Computed values

1. alpha-quartz GeO2 (P3121), Hf on Ge's site next to P on Ge's site, charge +1, C1 symmetry, local vibrational mode: the 3rd highest of 9, mainly a stretch of O-P: DFT (r2SCAN) share of the mode's kinetic energy (on an O 1.55 Å from the defect's P, the higher in share of 2 such) 0.50, share of the mode's kinetic energy (on the defect's P) 0.28, share of the mode's kinetic energy (on an O 1.55 Å from the defect's P, the lower in share of 2 such) 0.10, angle of the motion from the c axis (for the defect's P) 29 degrees